| crystal | system | method | remark | contribution of layer 1 from the bottom to the conduction band minimum [%] | contribution of layer 2 from the bottom to the conduction band minimum [%] | contribution of layer 3 from the bottom to the conduction band minimum [%] | contribution of layer 4 from the bottom to the conduction band minimum [%] |
|---|---|---|---|---|---|---|---|
| 4 ML WSe2 film with layer sequence (AbA)(CaC)(BcB)(CbC) | sites labeled bottom to top, uppercase for anions and lowercase for cations | rev-vdW-DF2 with spin-orbit coupling | not checked against measurements | 8 | 31 | 49 | 12 |
| AbA BcB AbA BcB polytype of 4-layer MoSe2 | sites labeled bottom to top, uppercase for anions and lowercase for cations | HSE06 on r2SCAN+rVV10 geometries | not checked against measurements | 15 | 31 | 40 | 14 |